compound  symmetry  observed  method  result
SbPbAsO6  P312  -  MACE-MPA-0 (machine-learned potential)  c44 35.89 GPa; Poisson's ratio νH in the Hill approximation 0.294; speed of sound (longitudinal, polycrystalline) 5.007 km/s; polycrystalline transverse sound velocity 2.703 km/s; Debye temperature derived from elastic moduli 370.3 K
HgZnSSe  P3m1  -  PET-OMAD-S+D3(BJ) (machine-learned potential)  c44 15.16 GPa; Poisson's ratio νH in the Hill approximation 0.370; speed of sound (longitudinal, polycrystalline) 3.642 km/s; polycrystalline transverse sound velocity 1.652 km/s; Debye temperature derived from elastic moduli 194.9 K
Hf2Se3S  P-3m1  -  SevenNet-l3i5+D3(BJ) (machine-learned potential)  c44 12.59 GPa; maximum zone-centre phonon frequency ω_max of the modelled cell 303.4 cm-1; ΔE_mix vs. P-3m1 HfS2 and P-3m1 HfSe2 5.437 meV per atom
In3Sb2P  I-4m2  -  PET-OMat-S (machine-learned potential)  c44 28.28 GPa; maximum zone-centre phonon frequency ω_max of the modelled cell 258.0 cm-1; Poisson's ratio νH in the Hill approximation 0.277; empirical-model Hv 3.356 GPa; speed of sound (longitudinal, polycrystalline) 3.726 km/s; polycrystalline transverse sound velocity 2.068 km/s
ordered InTe0.5Se0.5  P63mc  -  MACE-MPA-0+D3(BJ) (machine-learned potential)  c44 6.05 GPa; Poisson's ratio νH in the Hill approximation 0.311
chalcopyrite AgAlTe2  -  -  WC  c44 20.34 GPa; Poisson's ratio νH in the Hill approximation 0.367; speed of sound (longitudinal, polycrystalline) 3.699 km/s; polycrystalline transverse sound velocity 1.698 km/s; Debye temperature derived from elastic moduli 183.2 K
FeNiAs4  R-3m  -  PET-OMat-S (machine-learned potential)  c44 39.42 GPa; Poisson's ratio νH in the Hill approximation 0.379; speed of sound (longitudinal, polycrystalline) 4.912 km/s; polycrystalline transverse sound velocity 2.167 km/s; Debye temperature derived from elastic moduli 288.0 K
ordered Ge0.25Si0.75  P3m1  -  DFT-PBEsol  c44 45.91 GPa; Poisson's ratio νH in the Hill approximation 0.226; speed of sound (longitudinal, polycrystalline) 7.249 km/s; polycrystalline transverse sound velocity 4.312 km/s; Debye temperature derived from elastic moduli 518.5 K
Ta2NbRu3  P4/mmm  -  PET-OMat-S (machine-learned potential)  c44 69.20 GPa; Poisson's ratio νH in the Hill approximation 0.355; speed of sound (longitudinal, polycrystalline) 4.957 km/s; polycrystalline transverse sound velocity 2.349 km/s; Debye temperature derived from elastic moduli 311.2 K
CoCu  P-6m2  -  MEAM (force field)  c44 52.08 GPa; Poisson's ratio νH in the Hill approximation 0.354; speed of sound (longitudinal, polycrystalline) 5.673 km/s; polycrystalline transverse sound velocity 2.695 km/s; Debye temperature derived from elastic moduli 398.6 K
ScAlO3  R-3  ScAlO3 (Pnma): transverse speed of sound 4.86 km/s (polycrystal, bulk density 4.15 g/cm3); ScAlO3 (perovskite, Pnma): longitudinal speed of sound 10.08 km/s (isotropic aggregate value)  DFT (LDA)  c44 114.2 GPa; maximum zone-centre phonon frequency ω_max of the modelled cell 707.1 cm-1; Poisson's ratio νH in the Hill approximation 0.296; speed of sound (longitudinal, polycrystalline) 9.451 km/s; polycrystalline transverse sound velocity 5.083 km/s; Debye temperature derived from elastic moduli 790.0 K
TiNbO4  P-421m  -  MACE-MPA-0 (machine-learned potential)  c44 71.98 GPa
Au2CuSn3  P-6m2  -  MACE-MPA-0 (machine-learned potential)  c44 20.00 GPa; Poisson's ratio νH in the Hill approximation 0.391; speed of sound (longitudinal, polycrystalline) 3.033 km/s; polycrystalline transverse sound velocity 1.285 km/s; Debye temperature derived from elastic moduli 153.5 K
Sr4Al3GaGe4  P-6m2  -  SevenNet-l3i5 (machine-learned potential)  c44 20.21 GPa; maximum zone-centre phonon frequency ω_max of the modelled cell 320.9 cm-1; Poisson's ratio νH in the Hill approximation 0.273; speed of sound (longitudinal, polycrystalline) 4.141 km/s; polycrystalline transverse sound velocity 2.315 km/s; Debye temperature derived from elastic moduli 259.9 K
Ga4PAs2Sb  P-42m  -  DFT-PBE  c44 47.28 GPa; Poisson's ratio νH in the Hill approximation 0.233; empirical-model Hv 5.718 GPa; speed of sound (longitudinal, polycrystalline) 4.698 km/s; polycrystalline transverse sound velocity 2.772 km/s; Debye temperature derived from elastic moduli 314.9 K
Fe5PtNi4  P4/mmm  -  PET-OMat-S (machine-learned potential)  c44 119.7 GPa; Poisson's ratio νH in the Hill approximation 0.193; speed of sound (longitudinal, polycrystalline) 4.898 km/s; polycrystalline transverse sound velocity 3.023 km/s; Debye temperature derived from elastic moduli 435.6 K